compound  space group  method  result
tetragonal SrTiN2  P4/nmm  r²SCAN shifted to the HSE06 gap  calculated onset above band gap 0.00 eV; onset of direct absorption at 10 per μm 3.30 eV; direct absorption at 589 nm 8.6 per μm; efficiency of an ideal solar cell 0.5 μm thick by direct absorption 23.6 %
monoclinic CuAuS4  P2/c  DFT-r2SCAN  mean Bader charge (Cu) 0.59 e; mean Bader charge (Au) 0.39 e; mean Bader charge (S) -0.24 e
monoclinic MnGa2I6Cl2  C2/m  r²SCAN+U+rVV10  distance to the next valence band of its spin 0.02 eV
cubic TiCoIrGa  F-43m  DFT-r2SCAN  interband ε2 (3 eV) 28; interband ε2 (5 eV) 12
orthorhombic Y5PdIn2  Pbam  DFT-r2SCAN  mean Bader charge (Y) 1.41 e; mean Bader charge (Pd) -2.55 e; mean Bader charge (In) -2.26 e
CaSbS2F  P4/nmm  r²SCAN+rVV10  mean Bader charge (Ca) 1.63 e; mean Bader charge (Sb) 1.26 e; mean Bader charge (S) -1.02 e; mean Bader charge (F) -0.85 e
tetragonal Sr2ZrIrO6  I4/m  DFT-r2SCAN  resistivity times mean free path along worst axis 34.3 ×10⁻¹⁶ Ω m²; spin polarisation of current -100 %
monoclinic HgReO4 (mercurous perrhenate)  P2_1/c  r²SCAN+rVV10  elastic constant (C46) -1.3 GPa
cubic NaSbO3 (sodium metaantimonate)  Fd-3m  DFT-r2SCAN  mean electron effective mass 0.31 m_e
orthorhombic C8H12MnN2O4S  Pmc2_1  r²SCAN+rVV10  field gradient Vzz (N) -7.25 ×10²¹ V/m²; field gradient's asymmetry (N) 0.32; quadrupole coupling size (N) 3.58 MHz; highest NQR line (N) 2.98 MHz; field gradient Vzz (Mn) 2.44 ×10²¹ V/m²; field gradient's asymmetry (Mn) 0.81
monoclinic YPS4 (yttrium thiophosphate)  P2_1/c  r²SCAN+rVV10  hole density of states mass 2.4 m_e; effective density of valence states at 300 K 9.6e+19 per cm³; distance to the next valence band 0.03 eV
tetragonal Sr4Pd3Bi8  P-4m2  r²SCAN+rVV10  permittivity at 633 nm (ε1) -7.1; permittivity at 633 nm (ε2) 6.4
trigonal SrGe2 (strontium digermanide)  P-3m1  DFT-r2SCAN  permittivity at 633 nm (ε1) 18; permittivity at 633 nm (ε2) 17
orthorhombic Sc3GeSe2  Immm  DFT-r2SCAN  plasma frequency 3.86 eV; rms Fermi velocity 6.13 ×10⁵ m/s; resistivity times mean free path 20.6 ×10⁻¹⁶ Ω m²; lowest plasma frequency 3.55 eV; highest plasma frequency 4.20 eV; resistivity times mean free path along best axis 18.2 ×10⁻¹⁶ Ω m²
V5Ru6Pd  Immm  DFT-r2SCAN  states at the Fermi level 0.72 per eV per atom
monoclinic K3NaSi4  P2_1/c  DFT-HSE06  calculated least direct gap 1.92 eV; calculated band gap with spin-orbit coupling 1.74 eV